When TaV$_{2}$Ni$_{6}$Zn$_{3}$ in Cmmm is calculated with WC, the density of states N(E) averaged over approximately E$_{F}$ ± 0.4 eV is 0.659 states/eV per atom. We ran PET-OMat-S+D3(BJ) (machine-learned potential) on BeZnS$_{2}$ in I$\bar{4}$2d and found that its frequency of the lowest Γ-point optical mode (negative values denote imaginary frequencies) is 111.4 cm⁻¹. We ran GGA-PBEsol on Ce$_{4}$Te$_{3}$SeF$_{4}$ in I4mm and found that its magnetic moment is 0.33 μB/atom. When ScAl2P3 in P-6m2 is calculated with LAK, the density of states N(E) averaged over approximately E$_{F}$ ± 0.4 eV is 0.133 states/eV per atom. When germanium on the gallium site in CrIrGa$_{2}$ in Fm$\bar{3}$m (1 in every 16 substituted) is calculated with PET-OMat-S (machine-learned potential), the substitution energy is 0.66 eV. We ran GGA-PBEsol on Mg$_{2}$GdNi$_{9}$ in R$\bar{3}$m and found that its density of states N(E) averaged over approximately E$_{F}$ ± 0.4 eV is 1.088 states/eV per atom, its spin polarization near the Fermi level is -9.98 % and its max. atomic spin moment m$_{s}$ is 6.923 μ_B. We ran r²SCAN on germanium on the silicon site in Cu$_{2}$FeSiS$_{4}$ in Pmn2$_{1}$ (1 in every 4 substituted) and found that its substitution energy is 0.91 eV. We ran GGA-PBEsol on CdSnGe2O6 in C2/c and found that its volume is 14.0 Å^3/atom. We ran HSE06 on nitrogen on the oxygen site (next to 2 Al, 1 Fe and 1 Mg) in MgFeAlO$_{4}$ in Imma (1 in every 16 substituted) (remark: doubtful: it includes the strain energy of another functional's geometry) and found that its substitution energy is 5.21 eV. When the neutral carbon interstitial in Mg$_{4}$IrCu in P4/mmm (pure-element reservoirs, 24-atom supercell) is calculated with AM05 (remark: doubtful: it includes the strain energy of another functional's geometry), the formation energy E$_{f}$ is 1.68 eV. We ran r²SCAN on neutral platinum on the titanium site (site 2 of 2) in Ti$_{3}$PtSe$_{6}$ in R$\bar{3}$ (supercell of 30 atoms) and found that its average outward displacement of the defect's nearest neighbors is -0.017 Å and its largest host-atom relaxation distance is 0.142 Å. When germanium on the bismuth site in Bi$_{2}$Ti$_{4}$O$_{11}$ in C2/m (1 in every 6 substituted) is calculated with TM, the net μ$_{spin}$ per cell is 1 μ_B and the max. atomic spin moment m$_{s}$ is 0.333 μ_B.